First-principles data

## SbBN2 [R3m]
PET-OMat-S (machine-learned potential) results
lowest optical phonon at the zone centre (negative if imaginary): 182.6 cm⁻¹

## CaCdCo5Zn5 [P3m1]
MACE-MPA-0 (machine-learned potential) results
lowest optical phonon at the zone centre (negative if imaginary): 26.66 cm⁻¹

## Bi2S3, sheet, +2% biaxial strain in its plane
DFT (r2SCAN) results
lowest optical phonon at the zone centre (negative if imaginary): 27.17 cm⁻¹

## SnGeO4 [Cmmm], ε_[010] = +2.4%, uniaxial
DFT (PBE) results
lowest optical phonon at the zone centre (negative if imaginary): 122.4 cm⁻¹